{"formula": "peroxide-type STH defect (q = +2) in a-InGaZnO₄", "case": "in the few-Å vicinity of a VBM O atom, initially threefold coordinated (Zn 1.87 Å, Zn 1.90 Å, In 2.06 Å)", "xc": "DD-PBE0", "remark": "a learned potential made the glass; not checked against measurements, and a related check on crystals missed; one site in one model", "(2+/0) level's depth below the conduction band minimum [eV]": 2.34, "(2+/0) level relative to the valence band maximum [eV]": 1.18}